DFT results

Crystal	Case	Theory	Remark	Result
α-cristobalite SiO2(101) surface with 4.9 Si-H groups per nm²	reaction Si-H* + MoCl5 → Si-Cl* + MoHCl4, 1.63 nm² supercell	optB88-vdW//r2SCAN+rVV10	r2SCAN+rVV10 missed its lab check on barriers	ETS − EIS, with the adsorbed state as initial state (IS) 0.88 eV; transition-state energy relative to the separated reactants 0.29 eV
clean Si(001)-(2×1) apart from the reaction site	reaction Ga(C2H5)2* → GaC2H5* + H* + C2H4(g) (β-hydride elimination; the group's β H atom goes to a surface Si atom that is three or more bonds from its site) at the two atoms of one dimer (Si-Ga(C2H5)2 and Si-H), 2.36 nm² surface cell	HSE06-D3(BJ)//r2SCAN+rVV10	not checked against measurements; the surface rearranged as it relaxed	Ea from the start of the path 0.59 eV; barrier for the back reaction of the adsorbed products 0.85 eV